DFT results

When Ga₃In₂P₄As [Cm] is calculated with DFT (PBEsol), the hole conductivity effective mass (directional harmonic mean) is 0.149 m_0.

We ran DFT (PBEsol) on HgCu₂SiS₄ [I4̄2m] and found that its hole conductivity effective mass (directional harmonic mean) is 0.332 m_0, its Hill-averaged shear modulus G_H is 30.21 GPa, its Hill Young's modulus E_H is 81.00 GPa, its elastic tensor component C11 is 112.3 GPa and its elastic tensor component C12 is 74.89 GPa.

When Al6Si5 [R-3c] (+2% uniaxial strain along [0001], other dimensions held) is calculated with TPSS, the hole conductivity effective mass (directional harmonic mean) is 0.361 m_0, the strain energy per atom is 3.997 meV/atom and the uniaxial stress (tension positive) is 3.332 GPa.

When SnZn₂SiO₆ [R3] is calculated with DFT (PBEsol), the hole conductivity effective mass (directional harmonic mean) is 2.465 m_0.

When CrSiO₃ [Pmma] is calculated with r²SCAN+rVV10 (remark: not the ground state; doubtful), the hole conductivity effective mass (directional harmonic mean) is 2.498 m_0.

When a sheet of Sn2S3Se is calculated with DFT (r2SCAN), the hole conductivity effective mass (directional harmonic mean) is 0.364 m_0.

We ran MVS on BeCdPb₂S₄ [P3m1] and found that its hole conductivity effective mass (directional harmonic mean) is 1.472 m_0.

When wolframite InTaO4 [P2/c] (-3% uniaxial strain along [100]) is calculated with LAK (remark: doubtful), the hole conductivity effective mass (directional harmonic mean) is 2.295 m_0.